{"formula": "YCu2", "sg": "P6/mmm", "xc": "r2SCAN, from the optical spectrum", "ω_p,intra [eV]": 5.57}
{"formula": "Hg5H2ClF2", "sg": "C2/m, no. 12", "xc": "r2SCAN+rVV10, from the optical spectrum", "ω_p,intra [eV]": 5.20}
{"formula": "Sr2Bi3Sb3", "sg": "P4mm, no. 99", "xc": "r2SCAN+rVV10, from the optical spectrum", "ω_p,intra [eV]": 6.45}
{"formula": "Cs3LiO", "sg": "P63/mcm, no. 193", "xc": "r2SCAN, from the optical spectrum", "ω_p,intra [eV]": 2.39}
{"formula": "AcSbTe2", "sg": "Amm2, no. 38", "xc": "r2SCAN, from the optical spectrum", "ω_p,intra [eV]": 4.82}
{"formula": "LiAg2Ge", "sg": "Fm-3m", "xc": "r2SCAN, from the optical spectrum", "ω_p,intra [eV]": 6.73}
{"formula": "In2SbTe", "sg": "P4/mmm", "xc": "r2SCAN, from the optical spectrum", "ω_p,intra [eV]": 5.97}
{"formula": "Li3ZnGa2", "sg": "I41/amd", "xc": "r2SCAN, from the optical spectrum", "ω_p,intra [eV]": 5.70}
{"formula": "Nb2Te3", "sg": "C2/m, no. 12", "xc": "r2SCAN+rVV10, from the optical spectrum", "ω_p,intra [eV]": 1.70}
{"formula": "LiCuSb", "sg": "F-43m, no. 216", "case": "wavelength: 555, thickness: 10", "xc": "PBEsol, from the optical spectrum", "ω_p,intra [eV]": 6.70}
{"formula": "BaTlPb", "sg": "P3m1, no. 156", "case": "wavelength: 800, thickness: 10", "xc": "PBEsol, from the optical spectrum", "ω_p,intra [eV]": 3.35}
{"formula": "Au3GaSb2", "sg": "P-62m, no. 189", "xc": "r2SCAN+rVV10, from the optical spectrum", "ω_p,intra [eV]": 4.98}
{"formula": "Th2SiP", "sg": "R-3m, no. 166", "case": "wavelength: 633, thickness: 10", "xc": "PBEsol, from the optical spectrum", "ω_p,intra [eV]": 3.98}
{"formula": "CaPtBi", "sg": "Pnma", "xc": "r2SCAN+rVV10, from the optical spectrum", "ω_p,intra [eV]": 3.45}
{"formula": "MgZr2S4", "sg": "P2/m, no. 10", "case": "wavelength: 633, thickness: 10", "xc": "PBEsol, from the optical spectrum", "ω_p,intra [eV]": 3.80}
{"formula": "Sr2Bi2ICl", "sg": "P4/nmm, no. 129", "xc": "r2SCAN, from the optical spectrum", "ω_p,intra [eV]": 5.20}